Computed values

When wurtzite ZnO (P63mc) (+3.6% biaxial strain in the (0001) plane) is calculated with PBEsol on HSE06 bands with spin–orbit coupling, the electron mobility at 300 K (mean over directions) is 277.2 cm²/(V s), the electron mobility at 300 K (in the strained plane, on average) is 316.5 cm²/(V s) and the electron mobility at 300 K (normal to the strained plane) is 198.4 cm²/(V s). In experiments on unstrained ZnO (wurtzite, P63mc), the electron mobility is 200 cm²/(V s) (bulk).